[PBEsol on HSE06 geometries] hexagonal gallium mononitride, nearest-neighbor Ca_Ga–F_N pair, charge 0, spin 1/2, about C1 symmetry, nucleus: N with 4 Ga at 1.93 to 1.96 Å, 1.96 Å from the atom with the most spin, the higher in isotropic coupling's size of 2 such (remark: this charge is never the stable one): isotropic part of the nitrogen-14 hyperfine tensor = 38.0 MHz, ¹⁴N dipolar HFCC A_dip (A∥ = A_iso + 2A_dip) = 3.81 MHz, CQ(¹⁴N) = 0.11 MHz, ∫(ρ↑ − ρ↓) dV over the atom's Voronoi cell = 0.089 electrons
[r2SCAN+rVV10//rev-vdW-DF2] atomic H adsorbed on Al/Co-terminated CoAl(110) precovered with 3.3 PF3 per nm², 0.91 nm² cell (remark: the same calculation in rev-vdW-DF2 missed its lab check on clean surfaces; the slab's lower magnetic state isn't used): ΔEf (vs. H2(g)) = -0.86 eV, shift in adsorption energy vs. the clean surface (positive if weaker) = -0.01 eV
[r2SCAN+rVV10//rev-vdW-DF2] atomic Br adsorbate on Si-terminated tetragonal WSi2(112) with a preadsorbed Br density of 6.4 per nm², 1.24 nm² of surface per periodic cell (remark: the same calculation in rev-vdW-DF2 missed its lab check on clean surfaces; the surface itself rearranges; the layer rearranges into a higher form than its reference, and a lower one may exist; the layer has a lower arrangement that the search missed): adsorption energy (negative values indicate binding) = -2.75 eV, shift in adsorption energy vs. the clean surface (positive if weaker) = 0.67 eV
[TASK on r2SCAN+rVV10 geometries] V-doped 2H-MoTe2 (P63/mmc, 12.5% of Mo sites substituted, 1.6×10²¹ cm⁻³), bulk layered structure, periodically repeated neutral impurities, r2SCAN+rVV10 lattice of the pure host, spin-orbit coupling not included (remark: not checked against measurements; its carriers are neither clearly free nor bound): conduction-band shift ΔEc relative to the undoped crystal, aligned at the host cores = 0.040 eV, unfolded spectral weight of the conduction band minimum = 87 %, vanadium character of the conduction band edge = 13 %, CB edge exchange splitting (minority spin minus majority spin) = 0.161 eV
[rev-vdW-DF2] Ni(dmap) adsorbed on Ni/Si-terminated NiSi(111) precovered with 10.4 O per nm², 1.54 nm² cell, dmap: 1-dimethylamino-2-propoxide (remark: the surface itself rearranges; the layer rearranges into a lower form than its reference; the layer has a lower arrangement that the search missed; may include a further rebuilding of the surface): shortest Ni–Si bond length between adsorbate and surface = 2.21 angstrom, shortest bond from adsorbate Ni to surface Ni = 2.53 angstrom, shortest O–Si bond length between adsorbate and surface = 1.70 angstrom, longest C-C bond length in the adsorbate = 1.52 angstrom, intramolecular Ni–O bond length of the adsorbed species = 2.03 angstrom, intramolecular C–O bond length of the adsorbed species = 1.45 angstrom
[PBEsol] ruthenium(0001) carrying a quarter monolayer of oxygen in hcp hollows, (2×2), band of the Pt-C stretch of CH bonded to two C and Pt (mixed with the skeletal bend at CH bonded to two C and Pt; one mode per cell) at the reacting site after the step Pt(MeCp)Me3 → C9H15Pt* + H* (Pt(MeCp)Me3 dissociates at a C-H bond of the ring's methyl), cell covering 1.0 square nanometres (remark: such values missed their lab check in r2SCAN+rVV10; the product may have lower forms): harmonic vibrational wavenumber ν̃ = 313 cm⁻¹
[PBE0-D3(BJ)//ωB97X-D3(BJ)] the gas-phase dissociative ionization e⁻ + Co(CO)2(NO)(py) → Co(CO)2(py)⁺ + NO + 2 e⁻, py: pyridine (remark: not checked against measurements): Eth (thermochemical, 0 K) = 7.57 eV
[rev-vdW-DF2] reaction Si(CH3)2(N(C(CH3)(NCH(CH3)2))(CH(CH3)2))* → Si(CH3)(N(C(CH3)(NCH(CH3)2))(CH(CH3)2))* + CH3* on Co(0001): TS Si···C distance (bond cleavage) = 2.32 angstrom, absolute value of the transition-state imaginary frequency, frozen slab = 182 cm⁻¹, net Bader charge of the adsorbate at the transition state = -0.44 e, zero-point energy correction to the forward activation energy = -0.10 eV
[r2SCAN] Ta (space group Im-3m), in shear on (123) along [-1-11], other stresses relaxed (remark: not checked against measurements; in r2SCAN an instability sets in before the peak): engineering shear strain at peak shear stress = 19.8 %
[harmonic transition-state theory on RPBE//rev-vdW-DF2] HfSi(210) surface reaction SiClI3* → SiClI2* + I* (Si-terminated slab, cell edges b < c < a) (remark: an adsorbate has partly split; a pose with a barely broken bond is lower; it probably has a faster way to split): log10(kf/s⁻¹) at 200 °C = 12.7, log10(kf/s⁻¹) at 300 °C = 12.7, log10(kf/s⁻¹) at 400 °C = 12.6
[r2SCAN+rVV10] (Zn, Ge) co-doped layered hexagonal AlN with 12.5% Zn and 12.5% Ge on the cation sites, layers held flat, fully relaxed Al36Zn6Ge6N48 supercell, one special quasi-random structure: mean Al charge state from Bader partitioning, positive for electron loss = 2.52 e, mean Ge charge state from Bader partitioning, positive for electron loss = 2.15 e, mean Zn charge state from Bader partitioning, positive for electron loss = 1.16 e, mean N charge state from Bader partitioning, positive for electron loss = -2.31 e
[harmonic transition-state theory on r2SCAN+rVV10//rev-vdW-DF2] F–H bond cleavage in HF* on Si-terminated tetragonal MoSi2(112) precovered to 16.9 F per nm², 1.24 nm² of surface per periodic cell (remark: the same calculation in rev-vdW-DF2 missed its lab check on clean surfaces' barriers; the layer has a lower arrangement that the search missed; the barrier may be too high, as the path starts above the reactants' lowest state; the surface itself rearranges; the layer rearranges into a higher form than its reference, and a lower one may exist; may include a further rebuilding of the surface): base-10 logarithm of the reaction probability per incident gas molecule at 300 °C, if not blocked by the layer = -7.6
[PBE0-D3(BJ)//ωB97X-D3(BJ)] bimolecular gas-phase exchange Pt(CH3)2(CO)2 + SiCl(CH3)3 → Pt(CH3)Cl(CO)2 + Si(CH3)4 (remark: not checked against measurements): molar reaction enthalpy ΔrH at T = 298 K = 12.3 kJ mol⁻¹
[PBEsol] (0001) face of beta-Si3N4 carrying 6.0 OH sites and 6.0 NH sites per nm², band of the rock of CH3 bonded to Si (the highest in wavenumber of 3 such; 3 modes per cell) at the reacting site after the step O-H* + SiMe3(NMe2) → O-SiMe3* + HNMe2, cell covering 1.5 square nanometres (remark: not checked against measurements; the product may have lower forms): infrared intensity per cell for polarization perpendicular to the surface = 68 km/mol
[r2SCAN+rVV10] amorphous InGaZnO4 with 6.9 OH per nm², band of the Al-O stretch of O bonded to Al and two Zn (mixed with the skeletal bend at Zn bonded to four O; one mode per cell) at the reacting site before the step O-AlCl2* + H2O → O-AlCl(OH)* + HCl (earlier: AlCl3 monomer binds at O-H and loses Cl as HCl), 1.2 nm² cell (remark: such values missed their lab check in r2SCAN+rVV10; one small patch, and a learned potential made the glass): harmonic vibrational wavenumber ν̃ = 842 cm⁻¹, vibrational wavenumber in the harmonic approximation with hydrogen exchanged for deuterium = 847 cm⁻¹
[r2SCAN+rVV10] clean W(110), Ga atom (in C2H6Ga; bonded to 2 C, and to 4 W of the surface) of the adsorbed product of the step GaMe3 → GaMe2* + Me*, adsorbed at an areal density of 0.88/nm² (remark: the product may have lower forms): shortest Ga–C bond = 1.97 angstrom, largest bond length d(Ga–C) = 2.04 angstrom, shortest Ga–W bond length to the surface = 2.61 angstrom, longest Ga–W(surf) bond length = 3.12 angstrom, vertical position with respect to the top non-H surface atom prior to adsorption = 2.1 angstrom
[r2SCAN ΔSCF on r2SCAN+rVV10 geometries] fluorinated monoclinic HfO2(-111), with 18.3 F per nm², surface Hf atom (bonded to 3 O and 4 F, and to S of the adsorbate; 2.1 Å below the adsorbate-free surface's top heavy atom) beside intact adsorbed BuSH, coverage 0.76 per nm² (remark: its lab check passed, but had no case like this; the surface is metastable, as it has a lower form; a bond of the surface opens; less sure, as electrons probably drifted into a level that the hole pulls down; less sure for a transition metal in a compound): Hf 4f7/2 binding energy shift relative to the substrate peak = 0.82 eV, final-state relaxation term in BE(Hf 4f7/2) − BE(substrate Hf 4f7/2) = 0.06 eV
[HSE06 ΔSCF] epi-Si0.5Ge0.5 on (001) Si with no strain relaxation, Ge atom (bonded to 1 Si at 2.40 Å and 2 Ge at 2.46 to 2.51 Å; 3.5 Å from the defect's centre; 3.2 Å into the Si0.5Ge0.5 from the interface) at a Ge vacancy (charge -2; 0.7 Å into the Si0.5Ge0.5 from the interface) in a stack (remark: atoms' shifts narrowly missed their lab check; one small model of the interface): ΔEB(Ge 2p) with respect to the mean EB inside the Si0.5Ge0.5 without the defect = -0.95 eV
[optB88-vdW//rev-vdW-DF2] surface reaction CH3OH_ads → CH3O_ads + H_ads on Mo(110) with 8.9 × 10¹⁴ cm⁻² of preadsorbed Cl, 1.12 nm² of surface per periodic cell (remark: the same calculation in rev-vdW-DF2 missed its lab check on clean surfaces' barriers; the layer rearranges into a higher form than its reference, and a lower one may exist): reverse activation barrier from the separately adsorbed products = 1.51 eV
[r2SCAN] an α-In2Se3-type monolayer of Ga2SeTe2 (Te-Ga-Se-Ga-Te from the bottom), in a form with both metals fourfold, on the polar form's lattice (remark: not checked against measurements; the gap closes away from the polar form, so it's sensitive to the k-mesh; the polar form is unstable): energy relative to the polar phase = -135.68 meV per 5-atom cell
[HSE06 on r2SCAN geometries] amorphous oxide with a metal composition of In:Ga:Zn = 1:4:1, O atom (bonded to 1 Ga and 2 Zn; 3.01 Å from the defect) at an O vacancy holding one H (charge -1; as H on metal; the missing O was bonded to 1 In and 2 Ga; nearest metals In at 1.7 Å, Ga at 1.9 Å, Ga at 1.9 Å, Ga at 3.2 Å and Ga at 3.6 Å) (remark: such values missed their lab check; a learned potential made the glass; metals trap two of the electrons, and in HSE06 such forms are almost never as stable as charge +1): C_Q(¹⁷O) = 5.53 MHz
[LDA on r2SCAN+rVV10 geometries] unsupported 6-cation-layer ZrO2 (001) slab cleaved from the antipolar Pbca phase, hkl with respect to a = 10.1 Å, b = 5.3 Å, c = 5.1 Å, bare surfaces, 1 La on Zr sites and 1 interstitial H per 53 Å² supercell, dopants in the first cation layer (remark: the same calculation in r2SCAN+rVV10 missed its lab check; includes a lasting rearrangement of the host; includes a rearrangement of a face with the dopants in the middle): E_seg(La) relative to mid-slab sites (negative if the segregated site is preferred) = -2.272 eV per La
[HSE06//r2SCAN+rVV10] initially bare rutile-phase GeO2(110) with O replaced by Cl (2 Cl per O) at an areal density of 3.7 O nm⁻², reaction O(surface) + 2 HCl(g) → 2 Cl(surface) + H2O(g), simulation cell with a 1.07 nm² cross-section parallel to the surface (remark: not checked against measurements; sensitive to the slab's thickness): mean differential reaction energy over the range from zero to this coverage = -0.44 eV, avg. reaction energy, initial coverage 2.8 nm⁻², final coverage as stated = 0.57 eV
[HSE06 on r2SCAN geometries] amorphous oxide of In and Zn in the atomic ratio 1:2, O atom (bonded to 2 In and 2 Zn; 2.87 Å from the defect) at an O vacancy (charge +2; the missing O was bonded to 2 In and 2 Zn; nearest metals Zn at 2.2 Å, In at 2.5 Å, In at 2.6 Å, Zn at 2.7 Å and Zn at 3.1 Å) (remark: such values missed their lab check; a learned potential made the glass): C_Q(¹⁷O) = 5.60 MHz
[LAK on r2SCAN geometries] amorphous In-Ga-Zn oxide (In:Ga:Zn = 5:1:6), O atom (bonded to 1 In and 3 Zn; to 1 In and 2 Zn without the defect; 3.93 Å from the defect) at interstitial H (charge +1; as a hydroxyl; nearest metals Zn at 2.2 Å, In at 2.5 Å, Zn at 2.5 Å, In at 2.5 Å and In at 2.6 Å) (remark: such values missed their lab check; a learned potential made the glass): C_Q(¹⁷O) = -3.01 MHz
[HSE06 + one-dimensional multiphonon theory] wurtzite beryllium monoxide, Li_Be defect, N↑ − N↓ equivalent to 2 μB at q = +1 and 1 μB at q = 0 (remark: from an extrapolated curve; such values missed their lab check badly, and real capture can be far faster): hole trapping cross-section at 300 K, direct multiphonon mechanism, trap charge 0 before capture = 4.4e-18 cm², hole trapping cross-section at 150 K, direct multiphonon mechanism, trap charge 0 before capture = 3.7e-18 cm², hole trapping cross-section at 450 K, direct multiphonon mechanism, trap charge 0 before capture = 8.3e-18 cm², hole trapping coefficient at 300 K via direct multiphonon emission, trap charge state 0 prior to capture = 4.1e-11 cm³/s, apparent activation energy Eσ for hole capture at charge 0, from the cross-section near 300 K = 0.03 eV
[CCSD(T)//ωB97X-D3(BJ)] removal of CO from gaseous Mo(C2H4)(CO)3 to leave Mo(C2H4)(CO)2 (remark: not checked against measurements): bond dissociation energy D_0 = 1.84 eV
[RPBE] P at the Σ7(321)[-111] symmetric tilt GB in fcc Cu, boundary loaded with 1.05 solute atoms per nm² (remark: the same calculation in r2SCAN missed its lab check): segregation energy at the most stable site, relative to the most stable site in bulk Cu (negative = bound) = -0.79 eV
[DD-r2SCAN] monoclinic gallia, nearest-neighbor S_O–V_O pair, at O sites with 3 Ga neighbors (average 1.91 Å) and 4 Ga neighbors (average 2.01 Å), spin moment 0 μB in the +2 charge state and 1 μB in the +1 charge state, with the +1 charge state in a metastable structure (remark: one charge is never the lowest (negative U); from an extrapolated curve; such values missed their lab check): Franck–Condon relaxation energy in charge state +1 after a vertical transition from charge state +2 = 0.92 eV, S (q = +1, from the q = +2 geometry) = 28
[r2SCAN] near-interface V_O, SiO2 on the polar faces of Al0.25Ga0.75N, 3.0 Å into the amorphous SiO2 from interface 1, the metal face, (0001), of Al0.25Ga0.75N against SiO2, total charge 0, reaction: Si-Si + H2O → Si-OH + H-Si (remark: one path at one site in one model; may include a change elsewhere in the stack; not checked against measurements): activation energy of the forward reaction = 3.40 eV, barrier height for the reverse reaction = 2.81 eV, energy of reaction (final minus initial state) = 0.59 eV
[r2SCAN+rVV10] wurtzite Zn0.67Mg0.33O with Sc on 12.5% of the cation sites and compensating vacancies on 6.25% of the cation sites, stress-free, one quasi-random Zn23Mg16Sc6O48 cell: effective coordination number (ECN) of Zn = 3.9, average bond length lav of Zn = 1.971 angstrom, effective coordination number (ECN) of Mg = 4.0, average bond length lav of Mg = 1.975 angstrom, effective coordination number (ECN) of Sc = 4.2, average bond length lav of Sc = 2.017 angstrom
[optB88-vdW//rev-vdW-DF2] CH4 adsorbed on Al-terminated Al3Ta(110) precovered with 17.9 Ta per nm², 1.4 nm² cell (remark: the same calculation in rev-vdW-DF2 missed its lab check on clean surfaces): adsorption energy (negative values indicate binding) = -0.31 eV